Calculated properties

With r²SCAN+rVV10, we obtain for (Sr, Sn)-codoped w-AlN with Sr on 12.5% and Sn on 12.5% of cation sites (cell and ions relaxed to zero stress, single Al36Sr6Sn6N48 SQS cell) a mean Born effective charge of Al (perpendicular to c) of 2.60 e, a mean Born effective charge of Al (along c) of 2.69 e, a mean Born effective charge of Sn (perpendicular to c) of 3.21 e, a mean Born effective charge of Sn (along c) of 3.38 e, a mean Born effective charge of Sr (perpendicular to c) of 2.26 e and a mean Born effective charge of Sr (along c) of 2.23 e.
Calculations on the gas-phase dissociative electron attachment e⁻ + WI2 → WI⁻ + I with r²SCAN-D4//ωB97X-D3(BJ) (remark: not checked against measurements; includes a large, rough spin-orbit shift; a ground state's spin is unsure) yield a thermochemical threshold energy at 0 K of 1.80 eV.
Calculations on the reaction CH2CH* → C2H2* + H* on Ni(111) with r²SCAN+rVV10//rev-vdW-DF2 (remark: the same calculation in rev-vdW-DF2 missed its lab check) yield an activation barrier from the adsorbed reactant of 0.26 eV.
Calculations on the gas-phase reaction Al(N(CH3)2)2Cl → Al(N(CH3)2)Cl + N(CH3)2 with r²SCAN+rVV10//PBE0-D3(BJ) (remark: not checked against measurements) yield a reaction enthalpy at 298 K of 348.9 kJ/mol.
With LDA on r²SCAN+rVV10 geometries, we obtain for an unsupported (101) nanosheet comprising 2 cationic layers of t-Hf0.5Zr0.5O2 (P42/nmc) (indexed on a 3.6 × 3.6 × 5.2 Å cell, Hf and Zr in alternate planes, in-plane lattice relaxed, with areas as cut, bare) (remark: not checked against measurements) an energy of the crystal that it was cut from relative to the bulk monoclinic (P21/c) phase of 84.7 meV per cation.
With PBEsol on rescaled r²SCAN geometries (VASP), we obtain for Ge on C's site at the double Shockley stacking fault (6,2) on (0001) in SiC [P63mc] (4H polytype, Zhdanov numbers counted towards the Si face, charge 0) (remark: not checked against measurements) a segregation energy (on the site nearest the fault plane, negative if bound, from the bulk's cubic site) of 0.027 eV and a segregation energy (on the lowest site near the fault, negative if bound, from the bulk's cubic site) of 0.015 eV.
With ωB97M-V//r²SCAN+rVV10, we obtain for Si(100)-(2×1) with one F on each dimer atom and adsorbed BCl3 (undissociated, 0.85 molecules/nm²) (remark: not checked against measurements; at best metastable, as a reacted form is lower in r2SCAN+rVV10) an adsorption energy (negative if bound) of -0.30 eV.
Calculations on a surface Hf atom (bonded to 7 O, and to Cl of the adsorbate; 1.5 Å below the adsorbate-free surface's top heavy atom) beside the adsorbed product of the step HfCl3* → HfCl2* + Cl* (earlier: HfCl4 dissociates at its bond to Cl) on bare m-HfO2(-111) surface (areal coverage of 0.76 per square nanometer) with r²SCAN+rVV10 (remark: the product may have lower forms) yield a shortest bond length Hf-O of 1.95 Å, a longest bond length Hf-O of 2.35 Å and a bond length Hf-Cl (to the adsorbate) of 2.97 Å.
With r²SCAN+rVV10, we obtain for polar orthorhombic (Pca21) ZrO2 ((001) thin film under +1% biaxial strain) a mean Bader charge of Zr of 2.69 e and a mean Bader charge of O of -1.35 e.
With r²SCAN+rVV10, we obtain for the (110) 180° domain wall in orthorhombic Pca21 Hf0.75Zr0.25O2 (a twin that exchanges a and b, by the operation (b,a,-c), cations ordered with one Zr in each 12-atom cell) a mean bond length of Zr (inside a domain) of 2.159 Å, a mean bond length of Hf (inside a domain) of 2.144 Å, a mean bond length of Zr (at the wall) of 2.156 Å, a mean bond length of Hf (at the wall) of 2.151 Å, a mean bond length of Hf (at the moving wall's transition state) of 2.165 Å and a mean bond length of Zr (at the moving wall's transition state) of 2.223 Å.
Calculations on an In atom (bonded to 5 O; 3.51 Å from the defect) at an O vacancy (charge +2; the missing O was bonded to 2 In and 2 Zn; nearest metals In at 2.4 Å, Zn at 2.4 Å, In at 2.4 Å, Zn at 2.5 Å and Zn at 3.2 Å) in a-InGaZnO4 model prepared by cooling at 270 K/ps with HSE06 on r²SCAN geometries (remark: such values missed their lab check, which had only other elements; a learned potential made the glass) yield a quadrupole coupling C_Q of ¹¹⁵In of -346 MHz.
Calculations on the isolated neutral Cd–Ta diatomic system (lowest-energy spin-unrestricted solution found) with scalar-relativistic PBE0 (remark: unlike r2SCAN's) yield a net number of unpaired spins (0.4 Å apart) of 3 and a net number of unpaired spins (2.8 Å apart) of 3.
Calculations on amorphous indium gallium oxide (1:1 In:Ga) with one O replaced by F (O site with d(O–Ga) = 1.83 Å and d(O–In) = 2.09, 2.10 Å in the defect-free cell, εF at CBM, μ = ½E(F2) and ½E(O2)) with HSE06 (relaxed in HSE06) (remark: a learned potential made the glass; not checked against measurements; one site in one model; the ion has left its site, so it's more like an interstitial near a neutral vacancy) yield a formation energy (charge -1) of 0.70 eV.
Calculations on hydrogen in an interstitial position next to an oxygen substitutional on arsenic in aluminium arsenide (AlAs) (charge 0, Cs symmetry, local vibrational mode: the 10th highest of 10 found about its light atoms, in a phonon gap) with r²SCAN (remark: its lab check passed, but had no case like this; further local modes may be missing) yield a harmonic wavenumber of 234 cm-1 and a harmonic wavenumber (¹⁸O in place of ¹⁶O at the defect's O) of 233 cm-1.
Calculations on the ligand redistribution TiF4(g) + SiH(CH3)3(g) → TiHF3(g) + SiF(CH3)3(g) with transition-state theory with Eckart tunneling on CCSD(T)//ωB97X-D3(BJ) (remark: not checked against measurements; its basis overbinds saddles with such heavy atoms, so the barrier is probably too low) yield a log10 of the rate constant in cm³ molecule⁻¹ s⁻¹ (100 °C, high-pressure limit) of -26.5, a log10 of the rate constant in cm³ molecule⁻¹ s⁻¹ (200 °C, high-pressure limit) of -23.9, a log10 of the rate constant in cm³ molecule⁻¹ s⁻¹ (300 °C, high-pressure limit) of -22.1 and a log10 of the rate constant in cm³ molecule⁻¹ s⁻¹ (400 °C, high-pressure limit) of -20.9.
With transition-state theory on optB88-vdW//r²SCAN+rVV10, we obtain for the reaction [C4H9S]* + Ru(tmm)(CO)3 → [C4H9S]Ru(tmm)(CO)2* + CO (Ru(tmm)(CO)3 = tricarbonyl(trimethylenemethane)ruthenium) at a full inhibitor layer of butanethiol (bound by BuSH → C4H9S* + ½ H2; 5.6 per nm²), less one molecule per cell, on bare TiN(100) slab (lateral cell area 1.78 nm², under 10 Pa of gas) (remark: not checked against measurements; from a constrained structure, not a true saddle; the reference layer relaxed to a lower form; with estimated vibrations) a log10 of the rate constant of the reaction from the adsorbed state in s⁻¹ (250 °C) of -19.6.
Calculations on the intermediate in the aqueous cleavage of the Si-Si bond of Si(SiH3)2(OH)-SiH3 (a cluster model of silicon) by HF2⁻ (6 further explicit waters, etchant at 1 mol/L, associative path; at this point: adduct) with ωB97M-V/SMD//B3LYP-D4 yield a Si-Si Wiberg bond order (bond to the leaving group) of 0.82, an intrinsic atomic orbital charge on the central Si of 0.71 e, an intrinsic atomic orbital charge on the leaving Si of 0.17 e and a Si-F Wiberg bond order (new bond) of 0.30.
With r²SCAN, we obtain for Si on O's site in rhombohedral YOF [R-3m] (remark: this charge state isn't settled) a Bader charge of the Si atom (defect charge -4) of -1.90 e.
Calculations on the reaction HfCl* + F* + SiCl4(g) → HfCl2* + SiFCl3(g) at a top Hf atom (originally bonded to 6 F) on amorphous HfF4 (1.39 nm² cell) with ωB97M-V//r²SCAN+rVV10 (remark: not checked against measurements; one site of one small amorphous model) yield a reaction energy of the ligand's uptake of -0.30 eV.
Calculations on a Zn atom (bonded to 4 O; 2.60 Å from the defect) at interstitial H (charge +1; as a hydroxyl; nearest metals Ga at 2.5 Å, Zn at 2.6 Å, In at 2.8 Å, In at 2.8 Å and In at 3.0 Å) in amorphous In-Ga-Zn oxide (In:Ga:Zn = 2:2:1) with r²SCAN (remark: such values missed their lab check; a learned potential made the glass) yield a quadrupole coupling C_Q of ⁶⁷Zn of -19.2 MHz and a field-gradient asymmetry η of 0.38.
With r²SCAN+rVV10, we obtain for (001)-oriented polar orthorhombic Hf0.5Zr0.5O2 (space group Pca2_1) between short-circuited (110)-oriented molybdenum electrodes (8 cation planes thick, ordered alloy, bcc Mo strained to fit the film, abrupt single-domain model, polarization counted from cubic fluorite, polarized from bottom to top, with one O moved from the film's outermost layer into the electrode at the top interface, one per 79 Å², neutral cell, planes counted from the interface that the polarization points away from) (remark: not checked against measurements) a defect-induced band shift relative to the Fermi level in cation plane 1 of 0.01 eV, a defect-induced band shift relative to the Fermi level in cation plane 2 of 0.04 eV, a defect-induced band shift relative to the Fermi level in cation plane 3 of 0.06 eV, a defect-induced band shift relative to the Fermi level in cation plane 4 of 0.08 eV, a defect-induced band shift relative to the Fermi level in cation plane 5 of 0.09 eV and a defect-induced band shift relative to the Fermi level in cation plane 6 of 0.09 eV.
With ωB97M-V/SMD//B3LYP-D4, we obtain for the aqueous-phase reaction between HF and SiH(OSiH3)3 forming SiF(OSiH3)3 and H2 (purely implicit solvation in pure water, undissociated molecules at 1 M) (remark: checked against only a few measurements; the continuum hydrates HF too weakly) a Gibbs energy of reaction at 25 °C of -117.5 kJ/mol and an electronic energy of reaction of -113.9 kJ/mol.
Calculations on the elementary step IrF6* → IrF5* + F* on Al-covered Ir(111) with 11.6 preadsorbed Al atoms per nm² (1.03 nm² surface supercell) with harmonic transition-state theory on rev-vdW-DF2 (remark: this method missed its lab check on clean surfaces' barriers; the surface itself rearranges; the search may have missed a lower arrangement of the layer; no saddle was found on the path; may be too fast, as any rise to the separated fragments isn't counted; further bonds break past the saddle) yield a log10 of the reaction probability per collision from the gas (300 °C) of 0.0.
Calculations on hydrogen in an interstitial position next to a phosphorus substitutional on silicon in hafnium orthosilicate (HfSiO4) [I41/amd] (charge 0, Cs symmetry, atom: the defect's H, with 1 P as neighbours) with r²SCAN yield an on-site force constant (stiffest axis, with all other atoms held) of 24.9 eV/Å², an on-site force constant (middle axis, with all other atoms held) of 8.30 eV/Å², an on-site force constant (softest axis, with all other atoms held) of 4.11 eV/Å² and a harmonic zero-point energy with H less that with D of 91 meV.
With scalar-relativistic ωB97M-V, we obtain for an isolated pair of neutral B and Ba atoms (lowest electronic state found, relative to the separate atoms) (remark: not checked against measurements) an interaction energy (1 Å apart) of 63.58 eV, an interaction energy (1.1 Å apart) of 41.96 eV, an interaction energy (1.2 Å apart) of 27.44 eV, an interaction energy (1.3 Å apart) of 17.91 eV, an interaction energy (1.4 Å apart) of 11.72 eV and an interaction energy (1.5 Å apart) of 7.685 eV.
With LDA on r²SCAN+rVV10 geometries, we obtain for a free-standing (-201) film of 6 cation layers cut from β (C2/m) Ga2O3 (indexed on a 12.2 × 3.0 × 5.8 Å cell, 2×1 cell, with 2 × (O replaced by NH) on each face per 45 Å² cell) (remark: not checked against measurements) a surface energy (mean of both faces, relative to the crystal and free NH3 and H2O at 0 K) of 1.3 J/m², an energy relative to the bulk β (C2/m) phase and free NH3 and H2O at 0 K of 300.3 meV per cation and an energy change from the bare film (per O replaced by NH, taking up NH3 and giving off H2O, negative if favorable) of 0.297 eV.
Calculations on one impact of a neutral 15 eV He atom on bare W(100) surface (incident along the normal, on a line that passes 1.18 Å from W at the top and 1.79 Å from W at the top, slab at 0 K, at the moment of the greatest force on the projectile) with r²SCAN (remark: not checked against measurements; one trajectory, not a mean) yield a potential energy (relative to the slab at rest and the projectile far away) of 6.38 eV.
Calculations on Cl adatom on the Ru(0001) surface with an initial Cl areal density of 7.9 nm⁻² (1.02 nm² surface supercell) with optB88-vdW//rev-vdW-DF2 (remark: the same calculation in rev-vdW-DF2 missed its lab check on clean surfaces) yield an adsorption energy (negative if bound) of -2.60 eV and a change in adsorption energy from the clean surface (positive if weaker) of 1.33 eV.
Calculations on the isolated neutral Na–Br diatomic system (classical trajectories on the repulsive branch of the lowest potential curve found, at the stated c.m. energy) with scalar-relativistic ωB97M-V (remark: not checked against measurements) yield a momentum-transfer cross section (at 100 eV) of 3.10 Å², a momentum-transfer cross section (at 300 eV) of 1.78 Å², a momentum-transfer cross section (at 1000 eV) of 0.881 Å² and a momentum-transfer cross section (at 3000 eV) of 0.399 Å².
With B2GP-PLYP-D3(BJ)//ωB97X-D3(BJ), we obtain for the gas-phase ion-pair formation e⁻ + MoO(acac)2 → Mo(acac)2⁺ + O⁻ + e⁻ (acac: acetylacetonato) (remark: not checked against measurements) a thermochemical threshold energy at 0 K of 10.75 eV.
Calculations on the isolated neutral Co–Ag diatomic system (lowest-energy spin-unrestricted solution found) with scalar-relativistic Hartree-Fock (remark: unlike r2SCAN's) yield a net number of unpaired spins (0.5 Å apart) of 2, a net number of unpaired spins (0.6 Å apart) of 2, a net number of unpaired spins (0.7 Å apart) of 2, a net number of unpaired spins (0.8 Å apart) of 2, a net number of unpaired spins (0.9 Å apart) of 2 and a net number of unpaired spins (1 Å apart) of 4.
Calculations on GeH4 adsorbed on OH-terminated amorphous Al2O3 (7.2 OH nm⁻²) (undissociated, 0.90 molecules/nm²) with r²SCAN+rVV10 (remark: one small patch, and a learned potential made the glass; the surface is metastable, as it has a lower form) yield a net Bader charge on the adsorbate of 0.01 e and a vacuum level shift on adsorption of -0.02 eV.